Calculated properties

- Tm₂CdS₄ (#227): SCAN enthalpy of formation -1.93 eV/atom
- monoclinic KYbW₂O₈: vdW-DF2 enthalpy of formation -2.76 eV/atom